Simulation summary

r2SCAN+rVV10//rev-vdW-DF2 run on CH3N(CH2)CH3* → N(CH3)2* + CH2* on Al-terminated θ-CuAl2(001) (remark: not checked against measurements) finished: ΔE_rxn (species adsorbed separately) = -1.21 eV
optB88-vdW//rev-vdW-DF2 run on the reaction CHCHC* → CCHC* + H* on Ru(0001) (remark: not checked against measurements) finished: ΔE_rxn (species adsorbed separately) = 0.17 eV
RPBE//rev-vdW-DF2 run on CH3NC(a) → CH3N(a) + C(a) on TiAl(110) (γ phase, Al-terminated) (remark: not checked against measurements) finished: ΔE_rxn (species adsorbed separately) = -0.50 eV
r2SCAN+rVV10 run on bare TiN(100) slab, reaction RuO4 → RuO3* + O* at a full inhibitor layer of benzenethiol (bound by PhSH → C6H5S* + ½ H2; 2.8 per nm²), less one molecule per cell,, lateral cell area: 1.78 nm² (remark: not checked against measurements; other bonds change too; the inhibitors move aside, over an unknown barrier) finished: reaction energy from the separated reactants to the adsorbed products = -7.92 eV
r2SCAN+rVV10 run on Ge(110) surface with all other surface sites capped by H, reaction SiH3* + H* → SiH2* + H2(g) (elimination from an adsorbed fragment; the group's H leaves with the other site's H) at two bonded surface atoms (Ge-SiH3 and Ge-H), 1.36 nm² slab cell (remark: not checked against measurements) finished: energy change of reaction to the separated products at the most favorable site identified = 1.56 eV
optB88-vdW//r2SCAN+rVV10 run on bare Mo(110), reaction Mo(NtBu)2(NMe2)2 → Mo(NtBu)2(NMe2)* + NMe2* (Mo(NtBu)2(NMe2)2 = bis(tert-butylimido)bis(dimethylamido)molybdenum) at a full inhibitor layer of acetylacetone (enol) (bound by Hacac → C5H7O2* + ½ H2; 3.3 per nm²), less one molecule per cell,, 1.54 nm² cell (remark: not checked against measurements; a product has no bond to the surface, and might desorb) finished: reaction energy from the separated reactants to the adsorbed products = -0.55 eV
RPBE//rev-vdW-DF2 run on elementary step W(OH)* + * → W* + OH* on W(110) (remark: this method puts whole depositions too far uphill) finished: ΔE_rxn (species adsorbed separately) = 0.48 eV
rev-vdW-DF2//r2SCAN+rVV10 run on native oxide of tungsten, modeled as amorphous WO3 with 4.1 OH per nm², reaction O-H* + MoO2Br2 → O-MoO2Br* + HBr, lateral cell area: 1.46 nm² (remark: not checked against measurements; one patch of a glass that a learned potential made) finished: reaction energy from the separated reactants to the adsorbed products = -0.21 eV, reaction energy from the separated reactants to the separated products = 0.00 eV, product desorption energy = 0.21 eV
optB88-vdW//rev-vdW-DF2 run on reaction Rh(EtCp)(chd)* → Rh(chd)* + (EtCp)* on Rh(111), chd: 1,3-cyclohexadiene (remark: this method puts whole depositions too far uphill) finished: ΔE_rxn (species adsorbed separately) = -2.06 eV
RPBE//rev-vdW-DF2 run on CH3CHCH2(a) → CH3CHCH(a) + H(a) on the (110) face of CsCl-prototype RuSi terminated by both Ru and Si (remark: not checked against measurements) finished: ΔE_rxn (species adsorbed separately) = 0.45 eV
RPBE//r2SCAN+rVV10 run on RuAl(110) with 1.0 Cl per nm² on its terrace, etch step *AlCl + *Cl → AlCl2(g) (the Al is an adatom, and takes Cl from the terrace), 1.00 nm² cell (remark: not checked against measurements; its electronic state is in doubt; r2SCAN+rVV10's magnetism here may be an artefact; the open-shell product is less sure) finished: reaction energy with the separated products as the final state = 2.78 eV, desorption energy (E_des) of the gas-phase product = 2.67 eV
rev-vdW-DF2 run on Ir(211): cyclo[CH2CH2CH2CHCH]* → cyclo[CH2CH2CHCHCH]* + H* (remark: not checked against measurements) finished: ΔE_rxn (species adsorbed separately) = -0.68 eV